DFT results

## Sc:Hf₀.₅Zr₀.₅O₂ in the antipolar Pbca phase, 12.5 cation% Sc, with compensating V_O on 3.12% of O sites, film constrained in plane to the (001) net of the polar phase, biaxially strained by 0%, own lowest-energy orientation, alloy modeled by one Hf₁₄Zr₁₄Sc₄O₆₂ SQS
GGA-PBEsol results
remark: not checked against measurements
shortest pseudocubic lattice parameter: 5.038 angstrom
intermediate edge length of the pseudocubic cell: 5.072 angstrom
longest pseudocubic lattice constant: 5.209 angstrom

## non-polar orthorhombic (Pbcn) HfO2 with C on 3.12% of the anion sites and compensating vacancies on 3.12% of the O sites, Hf₃₂C₂O₆₀ periodic cell, no epitaxial constraint, relaxed lattice
r²SCAN results
remark: not checked against measurements
shortest pseudocubic lattice parameter: 4.966 angstrom
intermediate edge length of the pseudocubic cell: 5.235 angstrom
longest pseudocubic lattice constant: 5.704 angstrom

## antipolar Pbca phase of HfO₂ with Mg and Mo substituted on 6.25% and 6.25% of the cation sites, respectively, unstressed, disorder represented by a single Hf₂₈Mg₂Mo₂O₆₄ quasirandom cell
r2SCAN+rVV10 results
remark: not checked against measurements
shortest pseudocubic lattice parameter: 4.971 angstrom
intermediate edge length of the pseudocubic cell: 5.037 angstrom
longest pseudocubic lattice constant: 5.199 angstrom

## La:Hf₀.₅Zr₀.₅O₂ in the antipolar Pbca phase, 12.5 cation% La, with compensating V_O on 3.12% of O sites, film constrained in plane to the (111) net of the polar phase, biaxially strained by -2%, own lowest-energy orientation, alloy modeled by one Hf₁₄Zr₁₄La₄O₆₂ SQS
r²SCAN results
remark: not checked against measurements
shortest pseudocubic lattice parameter: 5.060 angstrom
intermediate edge length of the pseudocubic cell: 5.165 angstrom
longest pseudocubic lattice constant: 5.278 angstrom